Crystal & Symmetry & Case & Theory & Result \\
\hline
CoPtNi2Al4 & P4mm & (110) surface, 10.2 Å film & DFT (r2SCAN) & mean density of states in a window of roughly ±0.2 eV centred on E_F 0.415 states/eV per atom; DOS spin polarization near E_F -6.11 %; maximum spin magnetic moment on a single atom 1.310 μ_B \\
rhombohedral Mg2Au4CuSn & R-3m & - & hybrid DFT (HSE06) & mean density of states in a window of roughly ±0.2 eV centred on E_F 0.230 states/eV per atom \\